Computed values

Task: estimate the r²SCAN on rescaled PBEsol geometries result for a freestanding (100) thin film (t = 0.42 nm) of CoAl (Pm-3m, cubic) (3 atomic layers, Al-terminated on both sides, T = 300 K, transport along [011]) (remark: not checked against measurements).
Answer: ballistic conductance per width 5.06 G₀/nm, ballistic conductance per cross-sectional area 0.927 ×10¹⁵ S/m², ratio to the bulk's ballistic conductance per area 2.44, ratio to the bulk's conductivity (at the same constant relaxation time) 3.72 and share of the ballistic conductance in the majority spin channel 87 %

Task: estimate the ωB97M-V//ωB97X-D3(BJ) result for gaseous NI2 (name: nitrogen diiodide) (remark: a ground state's spin is unsure; spin-contaminated).
Answer: change in the cation's energy on relaxing from the neutral's geometry -0.20 eV

Q: What does DFT-r2SCAN give for CoSi2 (Fm-3m, cubic) (CaF2-type, [100] compression, all other stresses relaxed to zero)?
A: The true compressive stress (at 0.8% compressive strain) is 1.19 GPa, the true compressive stress (at 2% compressive strain) is 3.17 GPa, the true compressive stress (at 4% compressive strain) is 7.12 GPa, the true compressive stress (at 6% compressive strain) is 12.0 GPa, the true compressive stress (at 8% compressive strain) is 17.9 GPa and the true compressive stress (at 10% compressive strain) is 25.2 GPa.

Task: estimate the ωB97M-V/SMD//B3LYP-D4 result for the aqueous cleavage of the Si-O bond of SiF3-OSO2OH (a cluster model of SiO2 in sulfuric acid) by F⁻ (1 M etchant, 3 more waters treated explicitly, associative channel, distinct from the lowest-lying path found) (remark: this method missed its lab check).
Answer: Gibbs energy barrier at 25 °C (largest rise from the reactants or any minimum reached first) 23.8 kJ/mol